| crystal | symmetry | theory | remark | conduction-band effective mass [mₑ] | lab value |
|---|---|---|---|---|---|
| NaCd2InS4 | I-42m | r2SCAN+D4 | - | 0.21 | - |
| cesium magnesium lead selenide Cs₂MgPbSe₄ | I4̄2m | r2SCAN+rVV10 | - | 1.04 | - |
| indium gallium arsenide In₃Ga₂As₅ | Imm2 | r²SCAN | doubtful: the gap is so narrow that the bands may be inverted | 0.02 | Ga0.4In0.6As (alloy, F-43m): electron mass = 0.038 m_e (300 K, n-type, n = 1e18 to 1e19 cm-3, infrared reflectivity) |
| Li6PO5I | F-43m | PBEsol | - | 0.51 | - |